DFT results

an extra Sn atom in amorphous W50Si20N30, relaxed from the largest voids, mean over sites by r²SCAN (remark: a learned potential made the glass) => net atomic charge of Sn from Bader analysis, saddle point of the easiest hop 0.19 e, Bader volume of Sn at the transition state of the easiest hop 19.7 Å³, μ(Sn) at the saddle point, lowest-barrier hop 0 μB, distance from Sn to its nearest atom at the easiest hop's saddle 2.57 angstrom
reactant complex of the gas-phase abstraction MoCp2Cl2 + SiH3 → MoCp2Cl + SiH3Cl, 2S+1 = 2 by r²SCAN-D4//ωB97X-D3(BJ) (remark: not checked against measurements) => H − H(separated reactants) at 298 K -9.9 kJ/mol
amorphous gallium zinc oxide with an atomic Ga:Zn ratio of 1:5, O atom (bonded to 1 Ga and 2 Zn; 2.87 Å from the defect) at an O vacancy (charge +2; the missing O was bonded to 2 Ga and 1 Zn; nearest metals Ga at 2.1 Å, Zn at 2.6 Å, Zn at 3.0 Å, Ga at 3.3 Å and Zn at 3.4 Å) by r²SCAN (remark: not checked against measurements; a learned potential made the glass; without the cell's charged background, about 0.2 eV higher per unit of positive charge; with the core hole its sign may differ) => initial-state contribution to the O 1s binding energy shift from the average over O atoms in the defect-free film 0.67 eV, initial-state ΔBE(O 1s) vs. the same atom without the defect 0.74 eV
Ta4N3 (space group I4/mmm), Sb on Ta's site, vacancy-ordered rock-salt structure, the lowest of the inequivalent sites by optB86b-vdW on r²SCAN geometries (remark: not checked against measurements) => solution energy of Sb relative to bulk Sb and bulk Ta 4.55 eV
silicon (100) surface in the 2×1 reconstruction with one hydrogen atom bonded to each dimer atom, Cl atom (bonded to Nb; Cl-Nb 2.26 Å) of intact adsorbed NbCl5, adsorbed at an areal density of 0.85/nm² by HSE06 ΔSCF on r²SCAN+rVV10 geometries (remark: not checked against measurements; less sure, as electrons probably drifted into a level that the hole pulls down) => Cl 2p3/2 binding energy shift with respect to the mean Cl bonded to Nb in the free NbCl$_5$ molecule (5 atoms) -1.41 eV
scission of surface-bound CH$_3$OH into surface-bound CH$_3$ and OH on Mo(110) predosed with O to 8.0 atoms/nm², surface cell area 1.12 nm² by r²SCAN+rVV10//rev-vdW-DF2 (remark: the same calculation in rev-vdW-DF2 missed its lab check on clean surfaces' barriers) => E$_{TS}$ − E$_{IS}$, with the adsorbed reactant as initial state 1.13 eV, E$_a$ of the reverse step, with the products adsorbed apart as the reference 2.60 eV, coverage-induced shift of the transition-state energy from its clean-surface value, both relative to the gas phase -0.11 eV
sinoite (Si$_2$N$_2$O), substitutional scandium impurity at the silicon site (ScSi), charge +1, spin 1, about C1 symmetry, nucleus: Sc with 1 O at 1.85 Å and 4 N at 1.97 to 2.87 Å, part of the defect, 2.17 Å from the atom with the most spin by HSE (remark: transition-metal guests' couplings missed their lab check) => ⁴⁵Sc isotropic hfc constant -16.2 MHz, anisotropic hyperfine constant b of ⁴⁵Sc (A∥ = a + 2b) 1.09 MHz
α-quartz SiO$_2$ (space group P3$_2$21), substitutional zirconium impurity at the silicon site neighboring a substitutional phosphorus impurity at the silicon site (ZrSi–PSi), charge 0, spin 1/2, about C1 symmetry, nucleus: Zr with 5 O at 1.92 to 2.76 Å, part of the defect, 3.15 Å from the atom with the most spin by HSE (remark: this charge is never the stable one; the isotropic part lacks core polarization) => axial hyperfine parameter b of ⁹¹Zr (defined by A∥ = a + 2b) 0.27 MHz
amorphous In-Ga oxide (In:Ga = 1:1), O atom (neighbours Ga at 2.01 Å (which has 5 O), In at 2.16 Å (5 O), In at 2.24 Å (4 O), In at 2.34 Å (6 O); 2.62 Å from the defect) at an O vacancy (charge +2; the missing O was bonded to 2 In and 1 Ga; nearest metals In at 2.3 Å, In at 2.4 Å, Ga at 3.3 Å, In at 3.4 Å and In at 3.6 Å), 1 eV broadening, energy scale calibrated to ZnO's measured peak by r²SCAN with half a core hole (remark: such values missed their lab check; a learned potential made the glass) => rising-edge energy at 0.25 Mb in the O K-edge absorption spectrum 531.48 eV, centroid energy of the O K-edge absorption spectrum between 528 and 548 eV 538.24 eV, E$_{peak}$ (O K-edge XAS, peak 1 of 4) 533.1 eV, photon energy of O K-edge absorption peak 2 of 4 534.8 eV, O K-edge XAS peak energy E$_{peak}$ (3rd of 4) 540.3 eV, E$_{peak}$ (O K-edge XAS, peak 4 of 4) 546.7 eV
adsorbate-free Co(0001), N atom (in NH2; bonded to 2 H, and to 2 Co of the surface) of the adsorbed product of the step NH3 → NH2* + H* (NH3 dissociates at a bond to H), adsorbed at an areal density of 1.19/nm² by r²SCAN on r²SCAN+rVV10 geometries (remark: the product may have lower forms) => N Bader charge (ground state) -1.23 e, Bader charge on N in the core-hole state, including the charge of the hole -1.26 e, adsorbate's uptake of Bader electrons in response to core ionisation (overstates the charge transfer) 0.55
rutile SnO2 (space group P42/mnm), Cl on O's site, charge +1 by HSE06 (partly with r²SCAN force constants) + T-matrix (remark: not checked against measurements; the defect's scattering is probably a little low; a charged defect's resonance can depend on the cell's size; rough, as an atom is too loosely held to be harmonic) => lowest frequency of resonant phonon scattering, identified from phase shifts, sharp or broad 0.14 THz
fluorinated (111)-oriented bixbyite In$_2$O$_3$ surface with 3.4 μ-F per nm², C atom (in C5H7O2; bonded to H and 2 C) of reacted acetylacetone (enol) (split into C5H7O2 (on In) and H (on O)), adsorbed at an areal density of 0.56/nm² by r²SCAN on r²SCAN+rVV10 geometries (remark: other products may be lower) => C Bader charge (ground state) 0.16 e, Bader charge on C in the core-hole state, including the charge of the hole -1.27 e, adsorbate's uptake of Bader electrons in response to core ionisation (overstates the charge transfer) 0.17
decomposition of surface-bound Ir(CH$_2$CHCH$_2$)$_3$ to surface-bound Ir(CH$_2$CHCH$_2$)$_2$(CH$_2$CHCH) and H on Ir(111) with 3.7 coadsorbed NH per nm², surface cell area 1.61 nm² by harmonic transition-state theory on RPBE//rev-vdW-DF2 (remark: the layer rearranges into a lower form than its reference; counts from the reactant's rearranged layer; the top may be too high, as its layer is in a higher form than the reactant's; the search may have missed a lower arrangement of the layer; the barrier may be far too high, as the top wasn't joined to the reactant; the barrier may be too low, as DFT didn't follow the whole path; no saddle, as the path falls straight to the products; may be too fast, as any rise to the separated fragments isn't counted; the reactant is unbound in this method, so this means little) => log10 of the forward rate coefficient in s⁻¹ at 200 °C -2.4, log10 of the forward rate coefficient in s⁻¹ at 300 °C 0.2, log10 of the forward rate coefficient in s⁻¹ at 400 °C 2.1
RuO$_2$ (space group P4$_2$/mnm), (001) surface plane, rutile-type structure, 15.5 Å slab, relaxed in the 1×1 cell, cut between atomic planes 1.55 Å apart, with Ru and O outermost on both sides, for the O atom 1.51 Å below the outermost atom by r²SCAN => atomic displacement along the outward surface normal from the bulk-truncated position -0.04 angstrom, in-plane shift Δr$_∥$ from the bulk lattice site 0.00 angstrom, partial charge from Bader analysis -0.87 e, minimum O-Ru distance 1.897 angstrom
ZnO(0001) (wurtzite, hydroxylated, 5.6 bridging OH/nm²), O atom (in C2H7O3Sn; bonded to C and Sn, and to Zn of the surface) of the adsorbed product of the step O-Sn(OMe)3* + H2O → O-Sn(OH)(OMe)2* + MeOH (earlier: Sn(OMe)4 monomer binds at O-H and loses OMe as MeOH), adsorbed at an areal density of 0.92/nm² by r²SCAN ΔSCF on r²SCAN+rVV10 geometries (remark: its lab check passed, but had no case like this; the slab has an unscreened polarization field; the product may have lower forms) => O 1s core-level shift from the substrate line (final-state part only) 0.94 eV
Si–Si bond breaking by F⁻ attack on Si(SiH$_3$)(OH)$_2$-SiH$_3$ in water (cluster model for Si), microsolvated by 4 extra waters, 1 mol/L etchant, associative route by r²SCAN-D4/SMD//B3LYP-D4 (remark: this method missed its lab check; the change with temperature is unreliable) => base-10 logarithm of the per-bond Eyring rate in s⁻¹ at 80 °C and an etchant concentration of 1 mol L⁻¹ 5.6